Calculated properties

| crystal | space group | case | theory | remark | result |
|---|---|---|---|---|---|
| gaseous ZnEt(NH2) | - | name: amido(ethyl)zinc | binary-encounter-Bethe (BEB) theory on G0W0 levels//ωB97X-D3(BJ) | not checked against measurements | electron-impact total ionization cross section (TICS) at 70 eV 11.9 Å²; electron-impact total ionization cross section (TICS) at 100 eV 11.8 Å²; electron-impact total ionization cross section (TICS) at 200 eV 9.90 Å²; electron-impact total ionization cross section (TICS) at 500 eV 6.25 Å²; electron-impact total ionization cross section (TICS) at 1000 eV 3.95 Å² |
| WC | P-6m2 | vacancy-assisted zinc migration, C-site species + V_C pair, chemical-potential range cut off by elemental precipitation or spontaneous vacancies, stability against other compounds not imposed | DFT (r2SCAN) | this method missed its lab check; diffusion in real samples may be far faster | Q with thermal equilibrium vacancies (W-rich limit) 4.86 eV; Q with thermal equilibrium vacancies (C-rich limit) 5.32 eV |
| hexagonal La2O3 | - | substitutional yttrium impurity at the lanthanum site adjacent to a substitutional aluminum impurity at the lanthanum site, charge 0, C1 but nearly Cs symmetry, local vibrational mode: the 3rd highest of 4 | RPBE at r2SCAN's lattice | its lab check passed, but had no case like this | harm. freq. 637 cm-1 |
| cubic Y2O3 | - | substitutional bismuth impurity at the yttrium site, charge -3, spin 1/2, on the Y site with 6 O at a mean 2.28 Å, about C1 symmetry, nucleus: O with 3 Y at 2.20 to 2.26 Å and 1 Bi at 2.36 Å, 2.36 Å from the atom with the most spin | hybrid DFT (HSE06) | this charge is never the stable one | atomic p spin population ρp (PAW sphere) 0.033 electrons |